Computed values

Pd₂Si (palladium silicide) [P6̄2m, #189], free-standing (112̄0) slab, 0.32 nm thick,, asymmetrically terminated film of 5 atomic planes, Pd outermost on the top side, with the next Pd plane 0.44 Å below the cut
functional: PBEsol on rescaled r2SCAN geometries
remark: this method missed its lab check on elements' work functions
work function Φ averaged over both faces: 4.79 eV

RuSi [Pm-3m], free-standing 0.41 nm thick (110) film, 2 atomic layers
functional: r2SCAN meta-GGA
remark: this method missed its lab check on elements' work functions
work function Φ: 4.76 eV

NiAl [Pm-3m], free-standing 1.82 nm thick (110) film, 9 atomic layers, with 8.6 H atoms/nm² adsorbed in an ordered layer on the top face
functional: RPBE on rescaled r2SCAN geometries
remark: this method missed its lab check on elements' work functions
work function Φ averaged over both faces: 4.44 eV

clean Cu(100) slab, surface unit cell of 1.01 nm²
functional: RPBE//r2SCAN+rVV10
work function Φ: 4.34 eV

Ga adatom on suspended graphene containing a divacancy (DV), adsorption minimum, periodically repeated 70-atom sheet
functional: r2SCAN+rVV10
φ on the metal-atom side: 4.32 eV

NH₂ overlayer on ZrSi₂(021) (Si termination, c < a < b), 0.92 nm² surface supercell
functional: rev-vdW-DF2
remark: the surface itself rearranges
work function for an areal density of 8.7 adsorbates per nm²: 2.49 eV
Bader net charge per adsorbed species (mean) at 8.7/nm²: -0.77 e
work function for an areal density of 10.9 adsorbates per nm²: 2.59 eV
Bader net charge per adsorbed species (mean) at 10.9/nm²: -0.77 e
work function for an areal density of 13.1 adsorbates per nm²: 2.33 eV
Bader net charge per adsorbed species (mean) at 13.1/nm²: -0.78 e

VSi2 [P6222], free-standing 0.21 nm thick (0001) film, 1 atomic layer
functional: PBEsol on rescaled r2SCAN geometries
remark: this method missed its lab check on elements' work functions
work function Φ: 4.73 eV

Rh [Fm-3m], free-standing 0.67 nm thick (110) film, 5 atomic layers, with 9.8 F atoms/nm² adsorbed in an ordered layer on the top face
functional: r2SCAN meta-GGA
remark: this method missed its lab check on elements' work functions; magnetic here, unlike the bulk, perhaps spuriously
work function Φ averaged over both faces: 5.93 eV

CoSi [P213], free-standing 0.44 nm thick (100) film, 8 atomic layers, both faces Co/Si-terminated and cut 1.32 Å above the next Co/Si layer
functional: PBEsol on rescaled r2SCAN geometries
remark: this method missed its lab check on elements' work functions
work function Φ: 4.82 eV

RhAl [Pm-3m], free-standing 0.81 nm diameter [111] nanowire, 20 atoms per repeat, as Al10Rh10
functional: r2SCAN meta-GGA
remark: this method missed its lab check on elements' work functions
work function Φ: 4.46 eV

H adsorbed on clean W(110), coverage 10.6 nm⁻², surface unit cell of 0.85 nm²
functional: RPBE//r2SCAN+rVV10
remark: r2SCAN+rVV10 missed its lab check on level shifts
work function Φ: 4.37 eV
Φ(modified) − Φ(unmodified): -0.27 eV

adlayer of CoCp on Al/Co-terminated CoAl(110), 1.6 nm² surface supercell
functional: rev-vdW-DF2
remark: the program warned about an electronic state
work function for an areal density of 1.3 adsorbates per nm²: 4.32 eV
Bader net charge per adsorbed species (mean) at 1.3/nm²: -0.34 e
work function for an areal density of 1.9 adsorbates per nm²: 4.27 eV
Bader net charge per adsorbed species (mean) at 1.9/nm²: -0.41 e
work function for an areal density of 3.8 adsorbates per nm²: 4.06 eV
Bader net charge per adsorbed species (mean) at 3.8/nm²: -0.46 e

OH adsorbed on Al-terminated θ-CuAl₂(001), 1.46 nm² surface supercell
functional: rev-vdW-DF2
remark: the surface itself rearranges; may be far too high, as forms that rebuild the surface were set aside
work function for an areal density of 13.7 adsorbates per nm²: 3.14 eV
work function for an areal density of 15.1 adsorbates per nm²: 3.29 eV
Bader net charge per adsorbed species (mean) at 15.1/nm²: -0.88 e

an adlayer of NH on Si-terminated TiSi(210) (axes b < c < a), 0.97 nm² cell
functional: rev-vdW-DF2
remark: the surface itself rearranges
work function for an areal density of 14.4 adsorbates per nm²: 4.74 eV
Bader net charge per adsorbed species (mean) at 14.4/nm²: -1.34 e
work function for an areal density of 16.4 adsorbates per nm²: 5.27 eV
Bader net charge per adsorbed species (mean) at 16.4/nm²: -1.32 e
work function for an areal density of 18.5 adsorbates per nm²: 4.93 eV
Bader net charge per adsorbed species (mean) at 18.5/nm²: -1.28 e

coherently strained Co on Pd(111), 2-monolayer film
functional: r2SCAN+rVV10
remark: the slab's magnetism may be an artefact
Φ: 4.38 eV
nearest-neighbor distance from the first layer to substrate Pd: 2.59 Å
q_Bader per atom (first layer): 0.21 e
absolute value of the Hirshfeld-projected spin moment per atom, top layer: 2.01 μB
surface d-band center vs. E_F, top layer: -1.85 eV

NbAs [I41md], free-standing 0.59 nm thick (001) film, 4 atomic layers, unlike faces with the top one Nb-terminated, with 8.3 H atoms/nm² adsorbed in an ordered layer on the top face
functional: RPBE on rescaled r2SCAN geometries
remark: this method missed its lab check on elements' work functions
work function Φ averaged over both faces: 4.96 eV

WC (tungsten carbide) [P6̄m2, #187], free-standing (0001) slab, 2.41 nm thick,, 17 atomic planes, top and bottom surfaces terminated by tungsten
functional: r2SCAN meta-GGA
remark: this method missed its lab check on elements' work functions
work function Φ: 5.13 eV

Cl adsorbed on clean Ag(100), coverage 18.1 nm⁻², surface unit cell of 1.33 nm²
functional: r2SCAN+rVV10
remark: a rebuilt layer, which a real surface needn't reach; this method missed its lab check on level shifts
work function Φ: 6.52 eV
Φ(modified) − Φ(unmodified): 2.25 eV

Mo single atom on freestanding graphene with a one-hexagon pore whose 6 edge atoms are singly passivated by H, adsorption minimum, periodically repeated 72-atom sheet
functional: r2SCAN+rVV10
φ on the metal-atom side: 3.82 eV

F/TiN(100) adlayer system with atomic F on the mixed N/Ti termination, 1.07 nm² surface supercell
functional: rev-vdW-DF2
remark: the surface itself rearranges; at best metastable in rev-vdW-DF2; may be far too high, as forms that rebuild the surface were set aside
work function for an areal density of 16.8 adsorbates per nm²: 7.62 eV
Bader net charge per adsorbed species (mean) at 16.8/nm²: -0.56 e

CH₃C overlayer on Al₃Sc(111) with both Al and Sc exposed, 1.16 nm² surface supercell
functional: rev-vdW-DF2
remark: the surface itself rearranges
work function for an areal density of 5.2 adsorbates per nm²: 3.69 eV
Bader net charge per adsorbed species (mean) at 5.2/nm²: -2.05 e
work function for an areal density of 6.0 adsorbates per nm²: 3.76 eV
Bader net charge per adsorbed species (mean) at 6.0/nm²: -2.00 e
work function for an areal density of 8.6 adsorbates per nm²: 3.52 eV
work function for an areal density of 9.5 adsorbates per nm²: 3.30 eV

Ru (ruthenium) [P6₃/mmc, #194], free-standing (0001) slab, 2.99 nm thick,, thickness: 14 atomic layers, adsorbate: O (ordered, top side only), coverage: 7.9 atoms/nm²
functional: RPBE on rescaled r2SCAN geometries
remark: this method missed its lab check on elements' work functions
work function Φ averaged over both faces: 5.18 eV

cyclopentadienyl (Cp) adlayer on Co/Si-terminated CoSi₂(110), 1.21 nm² surface supercell
functional: rev-vdW-DF2
remark: a forced packing, past saturation
work function for an areal density of 4.9 adsorbates per nm²: 4.34 eV
Bader net charge per adsorbed species (mean) at 4.9/nm²: -1.03 e

coherently strained Zn on Ag(100), 2-monolayer film
functional: r2SCAN+rVV10
Φ: 4.03 eV
nearest-neighbor distance from the first layer to substrate Ag: 2.73 Å
q_Bader per atom (first layer): 0.11 e
absolute value of the Hirshfeld-projected spin moment per atom, top layer: 0.00 μB